Q: What does HISS give for CsRbNa2TiTe4 [P2] (remark: doubtful: it includes the strain energy of another functional's geometry)?
A: The energy of mixing from Cs2Na2TiTe4 and Rb2Na2TiTe4 in the C222 structure is -1.830 meV/atom.